Calculated properties

Task: estimate the rev-vdW-DF2 result for Al(CH3)2 adsorbed on Al-terminated θ-CuAl2(001) precovered with 1.1 iPr-amd per nm² (1.83 nm² cell, iPr-amd: N,N'-diisopropylacetamidinate).
Answer: nearest surface Cu distance from adsorbate Al 2.54 Å, minimum Al(ads)-Al(surf) bond distance 2.79 Å, longest aluminum-carbon bond length in the adsorbate 2.02 Å and longest carbon-hydrogen bond length in the adsorbate 1.11 Å